DFT results

| compound | space group | system | functional | remark | result |
|---|---|---|---|---|---|
| LiMnO4 | Cmcm | Cr substituting for Mn, 16.7% Cr | r2SCAN+rVV10 | - | total spin magnetic moment of the cell 1 μ_B; highest spin moment of any atom 0.480 μ_B |
| TaCrAlC | P-6m2, No. 187 | Al$_{i}^{0}$ center, 32-atom supercell | GGA-PBEsol | doubtful | total spin magnetic moment of the cell 4.519 μ_B |
| In6NAs5 | Cm | Sn substituting for As (site 2 of 3), 1 in 15 | mBEEF | doubtful | total spin magnetic moment of the cell 0.209 μ_B; highest spin moment of any atom 0.042 μ_B |
| Ti$_3$Pt$_2$Zn | Pmma, No. 51 | Zr$_{Ti}$ center (next to 4 Pt, 4 Ti and 4 Zn), sublattice concentration 1/12 | GGA-PBEsol | doubtful | total spin magnetic moment of the cell 0.000 μ_B; highest spin moment of any atom 0.000 μ_B; spin polarization near E$_F$ -2.11 % |
| Ca$_5$Ga$_2$N$_4$ | P2$_1$/c, No. 14 | Sc$_{Ca}$ center (site 3 of 3), sublattice concentration 1/20 | HISS | doubtful: the run may have ended in a false, metastable or unconverged electronic or spin state | total spin magnetic moment of the cell 1 μ_B |
| 1T-PtS$_2$ | - | Sb$_{S}$ center, sublattice concentration 1/18 | BEEF-vdW | doubtful | total spin magnetic moment of the cell 0.400 μ_B; highest spin moment of any atom 0.048 μ_B |
| SrAuO2 | C2/m | P substituting for O (4-fold site), 1 in 12 | r2SCAN+D3(BJ)-ATM | - | total spin magnetic moment of the cell 1 μ_B; highest spin moment of any atom 0.363 μ_B |
| NbTeBr$_3$ | P2/c, No. 13 | Cu$_{i}^{0}$ center, 40-atom supercell | HSE06+D3(BJ) | - | total spin magnetic moment of the cell 1 μ_B; highest spin moment of any atom 0.809 μ_B |
| In$_4$Al$_3$P$_7$ | R3m, No. 160 | Vac$_{Al}^{0}$ center (site 2 of 3), 42-atom supercell | LDA | doubtful: a label or description may not fit the structure that was computed | total spin magnetic moment of the cell 0.000 μ_B; highest spin moment of any atom 0.000 μ_B |
| LaInO$_3$ | P6$_3$/mmc, No. 194 | Sr$_{La}$ center, sublattice concentration 1/6 | r2SCAN+D3(BJ)-ATM | - | total spin magnetic moment of the cell 1 μ_B; highest spin moment of any atom 0.083 μ_B |
| tetragonal Pb$_3$O$_4$ | - | P$_{O}$ center (site 2 of 2), sublattice concentration 1/16 | LDA | - | total spin magnetic moment of the cell 0.999 μ_B; highest spin moment of any atom 0.278 μ_B |
| CuMg$_{2}$O$_{6}$Te | P1 | Va$_{Mg}^{0}$ defect (5-fold site), 30 atoms per supercell | r2SCAN-L | - | total spin magnetic moment of the cell 3 μ_B; highest spin moment of any atom 0.835 μ_B |
| Zn$_6$Se$_5$Te | P31m, No. 157 | Vac$_{Zn}^{0}$ center (site 2 of 3), 36-atom supercell | GGA-PBEsol | - | total spin magnetic moment of the cell 0.003 μ_B; highest spin moment of any atom 0.000 μ_B |
| Ag$_2$CdSnSSe$_3$ | Cm, No. 8 | Fe$_{Sn}$ center, sublattice concentration 1/4 | PBEsol+U | doubtful: the moment doesn't fit the electron count, so bands are partly filled on this k-mesh | total spin magnetic moment of the cell 4.139 μ_B; highest spin moment of any atom 3.870 μ_B |
| ordered BiSbS$_{1.5}$Te$_{1.5}$ | - | Pb$_{Bi}$ center in a sheet, sublattice concentration 1/4 | LDA | doubtful | total spin magnetic moment of the cell 0.000 μ_B; highest spin moment of any atom 0.000 μ_B |
| BaBi$_2$Al$_2$O$_7$ | R32, No. 155 | Cd$_{Al}$ center, with 25% cadmium | r²SCAN | - | total spin magnetic moment of the cell 1 μ_B; highest spin moment of any atom 0.358 μ_B |
| UAl$_3$ | Pm-3m, No. 221 | Si$_{Al}$ center, sublattice concentration 1/24 | LDA | not the ground state; doubtful | total spin magnetic moment of the cell 14.84 μ_B |
| KIrS$_2$ | R-3m, No. 166 | Vac$_{Ir}^{0}$ center, 28-atom supercell | AM05 | doubtful: the moment doesn't fit the electron count, so bands are partly filled on this k-mesh | total spin magnetic moment of the cell 0.846 μ_B; highest spin moment of any atom 0.057 μ_B |
| KNa$_2$BiBr$_6$ | R3, No. 146 | K$_{i}^{0}$ center, 30-atom supercell | r2SCAN+D3(BJ)-ATM | - | total spin magnetic moment of the cell 1 μ_B; highest spin moment of any atom 0.432 μ_B |
| LiNbO3-type MgTiO$_3$ | R3c, No. 161 | Mn$_{Ti}$ center, with 12.5% manganese | r2SCAN+rVV10 | - | total spin magnetic moment of the cell 3 μ_B; highest spin moment of any atom 2.591 μ_B |
| FrCu$_3$S$_2$ | P-3m1, No. 164 | Mg$_{Cu}$ center, sublattice concentration 1/18 | r²SCAN | doubtful: the moment doesn't fit the electron count, so bands are partly filled on this k-mesh | total spin magnetic moment of the cell 0.823 μ_B; highest spin moment of any atom 0.063 μ_B |
| Li3N | P6/mmm | C substituting for N, 1 in 8 | LAK | - | total spin magnetic moment of the cell 1 μ_B; highest spin moment of any atom 0.389 μ_B |
| WPt6Ni | P4/mmm | neutral Pt vacancy (next to 8 Pt and 4 W), 32-atom cell | vdW-DF | doubtful | total spin magnetic moment of the cell 1.511 μ_B |
| scheelite ScVO$_4$ | - | La$_{V}$ center, sublattice concentration 1/8 | AM05 | - | total spin magnetic moment of the cell 0.000 μ_B; highest spin moment of any atom 0.001 μ_B |